Calculations on orthorhombic intermetallic V2Pt3 (Cmcm, No. 63) with PBEsol yield a θ_D^el of 367.7 K. With PBEsol, we obtain for tetragonal GaAlPSb (P-4m2, No. 115) a θ_D^el of 337.7 K and a hole effective mass (harmonic mean over directions) of 0.152 m0. Calculations on tetragonal intermetallic Pt7Ni (I4/mmm, No. 139) with EAM (force field) (remark: not the ground state) yield a θ_D^el of 262.3 K. With PBEsol, we obtain for tetragonal beryllium copper gallium telluride (Be2CuGaTe4) (I-42m, No. 121) a θ_D^el of 273.7 K. With PET-OMat-S (machine-learned potential), we obtain for SrNiPdSi (P63mc) a θ_D^el of 252.7 K. With r²SCAN, we obtain for tetragonal intermetallic TiNi2Pd (P4/mmm, No. 123) a θ_D^el of 475.5 K. With HSE06, we obtain for orthorhombic ordered Ba0.25Ca0.75O (Cmmm, No. 65) a θ_D^el of 496.6 K. Calculations on trigonal calcium lead sulfide (CaPb2S3) (P-3m1, No. 164) with PBEsol yield a θ_D^el of 266.2 K. With r²SCAN, we obtain for NbCo2B4 (Immm) a θ_D^el of 876.5 K. Calculations on orthorhombic ordered SrS0.25Se0.75 (Cmmm, No. 65) (on the lattice of Ba4SSe3) with r²SCAN yield a θ_D^el of 232.1 K. With r²SCAN, we obtain for trigonal hafnium carbide (Hf2C) (P-3m1, No. 164) (on the lattice of Ta2C) a θ_D^el of 382.8 K. Calculations on monoclinic Na2H2Te (C2/c, No. 15) with AM05 yield a θ_D^el of 219.4 K. Calculations on Lu2O (P-3m1) with PBEsol yield a θ_D^el of 273.8 K. Calculations on monoclinic intermetallic Ba5Cd (C2/m, No. 12) with r²SCAN yield a θ_D^el of 111.8 K. Calculations on trigonal intermetallic Gd2Pd6In (P-3m1, No. 164) with PBEsol yield a θ_D^el of 193.7 K. Calculations on TaRuGe (P-6m2) with r²SCAN yield a θ_D^el of 360.6 K. With SevenNet-0 (machine-learned potential), we obtain for rhombohedral rhodium iron nickel oxide (RhFeNi2O6) (R3, No. 146) (R3 order with 50% unlike pairs) a θ_D^el of 443.5 K. Calculations on orthorhombic intermetallic YAu4Ga (Cmmm, No. 65) with PBEsol yield a θ_D^el of 194.6 K. With r²SCAN, we obtain for Pt3Ir2Al (Cmmm) a θ_D^el of 296.2 K. Calculations on orthorhombic yttrium germanide (YGe3) (Cmcm, No. 63) with r²SCAN yield a θ_D^el of 371.9 K. With PBEsol, we obtain for tetragonal lead molybdenum oxide (PbMoO4) (I4_1/amd, No. 141) a θ_D^el of 225.9 K. Measurements on PbMoO4 (scheelite, I41/a) find a Debye temperature of 190 K (from elastic constants). With PBEsol, we obtain for tetragonal ordered Hg0.25Zn0.75Se (I-42m, No. 121) a θ_D^el of 228.7 K. With LDA, we obtain for Na2BeGeSb2 (P3m1) a θ_D^el of 237.1 K. With PBEsol, we obtain for tetragonal intermetallic Ir2PtCu (P4/mmm, No. 123) a θ_D^el of 350.4 K. With PET-OMAD-S (machine-learned potential), we obtain for monoclinic intermetallic Au2Cu3 (C2/m, No. 12) a θ_D^el of 217.1 K. With MACE-MPA-0 (machine-learned potential), we obtain for tetragonal europium selenide (EuSe2) (I4/mmm, No. 139) a θ_D^el of 224.2 K. With PBEsol, we obtain for FeIr2Al4 (I4/mmm) (on the lattice of FeCo2Al4) a θ_D^el of 545.1 K. Calculations on tetragonal lead calcium oxide (Pb4CaO5) (I4/m, No. 87) with PBEsol yield a θ_D^el of 206.2 K. Calculations on monoclinic ordered SrMg0.5Hg1.5 (Cm, No. 8) with PBEsol yield a θ_D^el of 133.3 K. Calculations on CsIF (I4/mmm) with r²SCAN yield a θ_D^el of 127.9 K. With SevenNet-l3i5 (machine-learned potential), we obtain for rhombohedral intermetallic Ag2Cu5 (R-3m, No. 166) a θ_D^el of 267.6 K. With PBEsol, we obtain for rhombohedral lithium magnesium cadmium nitride (Li2MgCdN2) (R3m, No. 160) a θ_D^el of 530.7 K.